HSE12s gives orthorhombic ZrTa3Si2Ge2Te4 (Fmm2, #42) (remark: doubtful: it includes the strain energy of another functional's geometry) an excess enthalpy over a mechanical mixture of I4mm ZrTa3Si4Te4 and I4mm ZrTa3Ge4Te4 of 4.547 meV atom⁻¹.
SOGGA11 predicts that monoclinic ZrTa3Si3GeTe4 (Cm, #8) (remark: doubtful: it includes the strain energy of another functional's geometry) has an excess enthalpy over a mechanical mixture of I4mm ZrTa3Si4Te4 and I4mm ZrTa3Ge4Te4 of 1.809 meV atom⁻¹.